Calculations on the reaction HfCl4 → HfCl3* + Cl* at a full inhibitor layer of butanal (bound by butanal → C4H7O* + ½ H2; 5.6 per nm²) on clean (100) surface of TiN (1.78 nm² cell, gas at 10 Pa) with transition-state theory on rev-vdW-DF2//r²SCAN+rVV10 (remark: not checked against measurements; an unconfirmed saddle; its electronic state is in doubt; other bonds change too; the product can fall back, so it assumes a further step that takes 1 s; with estimated vibrations) yield a log10 of the net rate per site in s⁻¹ at 150 °C, ignoring competing reactions of -3.3, a log10 of the net rate per site in s⁻¹ at 250 °C, ignoring competing reactions of -5.2 and a log10 of the net rate per site in s⁻¹ at 350 °C, ignoring competing reactions of -6.4.
Calculations on the reaction Mo(NtBu)2(NMe2)2 → Mo(NtBu)2(NMe2)* + NMe2* (Mo(NtBu)2(NMe2)2 = bis(tert-butylimido)bis(dimethylamido)molybdenum) at a full inhibitor layer of 3-hexyne (bound by hexyne → C6H9* + ½ H2; 3.3 per nm²), less one molecule per cell, on bare Mo(110) (1.54 nm² cell, gas at 10 Pa) with transition-state theory on optB88-vdW//r²SCAN+rVV10 (remark: not checked against measurements; a product has no bond to the surface, and might desorb; from a constrained structure, not a true saddle; with estimated vibrations) yield a log10 of the net rate per site in s⁻¹ at 150 °C, ignoring competing reactions of -30.9, a log10 of the net rate per site in s⁻¹ at 250 °C, ignoring competing reactions of -26.4 and a log10 of the net rate per site in s⁻¹ at 350 °C, ignoring competing reactions of -23.3.
Calculations on the reaction O-[C3H9Si]* + HfCl4 → O-HfCl3* + [C3H9Si]Cl at a full inhibitor layer of (dimethylamino)trimethylsilane (bound by SiMe3(NMe2) + H* → SiC3H9* + C2H7N; 3.4 per nm²) on OH-terminated amorphous TiO₂ (4.1 OH nm⁻²) (1.46 nm² cell, gas at 10 Pa) with transition-state theory on r²SCAN+rVV10 (remark: not checked against measurements; from a constrained structure, not a true saddle; includes a rearrangement of the surface; one patch of a glass that a learned potential made; the top may be a constrained point on the way into the layer; with estimated vibrations) yield a log10 of the net rate per site in s⁻¹ at 150 °C, ignoring competing reactions of -1.9, a log10 of the net rate per site in s⁻¹ at 250 °C, ignoring competing reactions of -1.7 and a log10 of the net rate per site in s⁻¹ at 350 °C, ignoring competing reactions of -1.5.
Calculations on the reaction Mo(CO)5* + H2 → Mo(CO)5(H2) (which leaves the surface) on Cu2O(100) with 5.6 bridging OH per nm² (a model of copper's native oxide), carrying the product of Mo(CO)6 → Mo(CO)5* + CO (1.43 nm² cell, gas at 10 Pa) with transition-state theory on r²SCAN+rVV10 (remark: not checked against measurements; a structure isn't fully relaxed; an upper limit; the final products' energy is unknown) yield a log10 of the net rate per site in s⁻¹ at 150 °C, ignoring competing reactions of -5.1, a log10 of the net rate per site in s⁻¹ at 250 °C, ignoring competing reactions of -3.4, a log10 of the net rate per site in s⁻¹ at 350 °C, ignoring competing reactions of -2.2 and a log10 of the net rate per site in s⁻¹ at 450 °C, ignoring competing reactions of -1.4.
Calculations on the reaction Hf(NMe2)4 → Hf(NMe2)3* + NMe2* (Hf(NMe2)4 = tetrakis(dimethylamido)hafnium) at a full inhibitor layer of butylphosphonic acid (bound by BuPO3H2 → PC4H10O3* + ½ H2; 5.4 per nm²), less one molecule per cell, on clean W(110) (1.48 nm² cell, gas at 10 Pa) with transition-state theory on r²SCAN+rVV10 (remark: not checked against measurements; from a constrained structure, not a true saddle; the final products' energy is unknown; the inhibitors move aside, over an unknown barrier; the reference layer relaxed to a lower form; with estimated vibrations) yield a log10 of the net rate per site in s⁻¹ at 150 °C, ignoring competing reactions of -95.7, a log10 of the net rate per site in s⁻¹ at 250 °C, ignoring competing reactions of -78.8 and a log10 of the net rate per site in s⁻¹ at 350 °C, ignoring competing reactions of -67.3.
Calculations on the reaction C2H3O2* → C2H3O* + O* at a full inhibitor layer of acetic acid (bound by AcOH → C2H3O2* + H*; 3.2 per nm²) on bare TiSi₂(001) in the C54 phase (1.57 nm² cell) with transition-state theory on optB88-vdW//r²SCAN+rVV10 (remark: r2SCAN+rVV10 missed its lab check on layers' densities and losses; faster ways of decomposing weren't searched; no saddle was found; the product can fall back, so it assumes a further step that takes 1 s; the products may lie far above their lowest places; the slab has a lower form) yield a log10 of the net rate per site in s⁻¹ at 150 °C, ignoring competing reactions of -0.8, a log10 of the net rate per site in s⁻¹ at 250 °C, ignoring competing reactions of -0.7, a log10 of the net rate per site in s⁻¹ at 350 °C, ignoring competing reactions of -0.6 and a log10 of the net rate per site in s⁻¹ at 450 °C, ignoring competing reactions of -0.5.
With transition-state theory on optB88-vdW//r²SCAN+rVV10, we obtain for the reaction [C6H17N2Si]* + Ru(cymene)(chd) → [C6H17N2Si]Ru(cymene)* + chd (Ru(cymene)(chd) = (1,3-cyclohexadiene)(p-cymene)ruthenium) at a full inhibitor layer of bis(dimethylamino)dimethylsilane (bound by SiMe2(NMe2)2 → SiC6H17N2* + ½ H2; 1.9 per nm²) on clean Ru(0001) (1.57 nm² cell, gas at 10 Pa) (remark: not checked against measurements; no saddle was found; the products lie above the transition state; with estimated vibrations) a log10 of the net rate per site in s⁻¹ at 150 °C, ignoring competing reactions of -28.0, a log10 of the net rate per site in s⁻¹ at 250 °C, ignoring competing reactions of -22.7 and a log10 of the net rate per site in s⁻¹ at 350 °C, ignoring competing reactions of -19.1.
With transition-state theory on optB88-vdW//r²SCAN+rVV10, we obtain for the reaction O-H* + Si(nPr)Cl3 → O-Si(nPr)Cl2* + HCl (Si(nPr)Cl3 = trichloro(propyl)silane) on methylated a-SiO₂ representing SiOCH, with surface densities of 2.8 nm⁻² for Si-CH₃ and 1.4 nm⁻² for OH (1.45 nm² cell, gas at 10 Pa) (remark: r2SCAN+rVV10 missed its lab check on sticking probabilities; one patch of a glass that a learned potential made; the slab may have a lower form) a log10 of the net rate per site in s⁻¹ at 150 °C, ignoring competing reactions of -6.5, a log10 of the net rate per site in s⁻¹ at 250 °C, ignoring competing reactions of -5.7, a log10 of the net rate per site in s⁻¹ at 350 °C, ignoring competing reactions of -5.1 and a log10 of the net rate per site in s⁻¹ at 450 °C, ignoring competing reactions of -4.7.
Calculations on the reaction pyrrole → NC4H4* + H* (by N-H scission) on bare Cu(111) (0.88 nm² cell, gas at 10 Pa) with transition-state theory on r²SCAN+rVV10 (remark: this method missed its lab check on sticking probabilities; assumes that the H is carried off) yield a log10 of the net rate per site in s⁻¹ at 150 °C, ignoring competing reactions of -0.3, a log10 of the net rate per site in s⁻¹ at 250 °C, ignoring competing reactions of -0.1, a log10 of the net rate per site in s⁻¹ at 350 °C, ignoring competing reactions of 0.1 and a log10 of the net rate per site in s⁻¹ at 450 °C, ignoring competing reactions of 0.3.
With transition-state theory on rev-vdW-DF2//r²SCAN+rVV10, we obtain for the reaction C2H5S* → C2H4 + S* + H* at a full inhibitor layer of ethanethiol (bound by EtSH + OH* → C2H5S* + H2O; 4.5 per nm²) on OH-terminated amorphous Al₂O₃ (7.2 OH nm⁻²) (1.11 nm² cell) (remark: r2SCAN+rVV10 missed its lab check on layers' densities and losses; one patch of a glass that a learned potential made; the slab has a lower form; with estimated vibrations) a log10 of the net rate per site in s⁻¹ at 150 °C, ignoring competing reactions of -12.8, a log10 of the net rate per site in s⁻¹ at 250 °C, ignoring competing reactions of -7.8, a log10 of the net rate per site in s⁻¹ at 350 °C, ignoring competing reactions of -4.4 and a log10 of the net rate per site in s⁻¹ at 450 °C, ignoring competing reactions of -1.9.
With transition-state theory on HSE06-D3(BJ)//r²SCAN+rVV10, we obtain for the reaction CHO2* + H2O → HCOOH + OH* at a full inhibitor layer of HCOOH (bound by HCOOH + NH2* → CHO2* + NH3; 4.3 per nm²) on amorphous Si₃N₄ with 4.3×10¹⁴ cm⁻² NH₂ and 4.3×10¹⁴ cm⁻² NH (1.16 nm² cell, gas at 10 Pa) (remark: r2SCAN+rVV10 missed its lab check on layers' densities and losses; its edge-sharing tetrahedra may be unusually reactive; one patch of a glass that a learned potential made; the loss may only thin the layer; the slab has a lower form) a log10 of the net rate per site in s⁻¹ at 150 °C, ignoring competing reactions of -3.8, a log10 of the net rate per site in s⁻¹ at 250 °C, ignoring competing reactions of -3.1, a log10 of the net rate per site in s⁻¹ at 350 °C, ignoring competing reactions of -2.6 and a log10 of the net rate per site in s⁻¹ at 450 °C, ignoring competing reactions of -2.2.
Calculations on the reaction O-H* + MoO2Cl2 → O-MoO2Cl* + HCl at a full inhibitor layer of butylphosphonic acid (bound by BuPO3H2 + OH* → PC4H10O3* + H2O; 3.3 per nm²) on OH-terminated amorphous HfO₂ (6.7 OH nm⁻²) (1.19 nm² cell, gas at 10 Pa) with transition-state theory on ωB97M-V//r²SCAN+rVV10 (remark: not checked against measurements; one patch of a glass that a learned potential made; with estimated vibrations) yield a log10 of the net rate per site in s⁻¹ at 250 °C, ignoring competing reactions of -1.1, a log10 of the net rate per site in s⁻¹ at 400 °C, ignoring competing reactions of -1.0 and a log10 of the net rate per site in s⁻¹ at 550 °C, ignoring competing reactions of -0.9.